DFT results

At the PET-OMAD-S (machine-learned potential) level, Ag₂Cu₂Al (R3m) (-1.6% biaxial strain in the (0001) plane) shows a strain energy of 4.164 meV per atom and an average in-plane stress (tensile positive) of -3.154 GPa.
According to PET-OMat-S (machine-learned potential), Co₅Ni₃SiGe₃ (P3m1) has a G_Hill of 32.04 GPa, a Young's modulus (Voigt–Reuss–Hill average) of 90.28 GPa, a c11 of 279.3 GPa, a c12 of 223.7 GPa, a c13 of 115.7 GPa and a c33 of 159.7 GPa.
At the PET-OMat-S (machine-learned potential) level, DyFeNi₄ (P6̄m2) shows a volume per atom of 14 Å³/atom.
At the PBEsol level, Ag2AuSn (F-43m) shows a density of states within about 0.2 eV of the Fermi energy of 0.237 states/eV per atom and a mean magnitude of the group velocity on the Fermi surface of 10.17 10⁵ m/s.
According to PBEsol, P2O3 (P-3m1) (remark: doubtful) has a c-axis lattice parameter of 6.649 angstrom.
According to PBEsol, TiMg (R3̄m) has a theoretical E_gap of 0.0 eV.
According to SevenNet-0 (machine-learned potential), Sc₂PbHfO₆ (P4/mmm) (remark: without LO-TO splitting) has a top zone-centre optical mode of 849 1/cm.
At the PBEsol level, LaTaFe₄Si₄ (C2/m) shows a density of states within about 0.2 eV of the Fermi energy of 0.850 states/eV per atom.